Simulation summary

crystal & space group & case & functional & E_f [eV per atom] \\
\hline
K₂Cd₃SnP₄ & Cm & - & HSE06 & -0.3 \\
fcc Cu & - & - & PBEsol & 0.0 \\
LiMn₃O₆ & Cm & - & r2SCAN & -2.1 \\
MgPt₂Ga₂ & Pmmn & - & r2SCAN & -0.7 \\
Zr3Sb & I-4 & no spin & r2SCAN & -0.6 \\
Sr6Al7O16 & I-43d & - & r2SCAN & -3.2 \\
Mn₂CrSbO₆ & P2₁/c & - & r²SCAN+U & -2.0 \\
Cs₈FeAu₈I₁₆Br₇ & P1 & - & r²SCAN+rVV10 & -0.8 \\